CdMg$_2$O$_5$Zn$_2$ (Imm2)
functional: PET-OMat-S (machine-learned potential)
lowest zone-centre optic mode frequency (negative when imaginary): 64.01 1/cm
average lattice thermal conductivity at 300 K: 17.01 W/(m K)
mean κ$_{lat}$ of the monoisotopic crystal at T = 300 K: 18.00 W/(m K)